When the surface reaction MoO2Br2* + Si* ⟶ MoO2Br* + SiBr* over Si-terminated tetragonal MoSi2(112) with 16.9 nm⁻² of preadsorbed Si (1.24 nm² cell) is calculated with optB88-vdW//rev-vdW-DF2 (remark: the same calculation in rev-vdW-DF2 missed its lab check on clean surfaces' barriers; the surface itself rearranges; the layer rearranges into a lower form than its reference; the layer has a lower arrangement that the search missed), the reaction barrier referenced to the separately adsorbed reactants is 0.39 eV.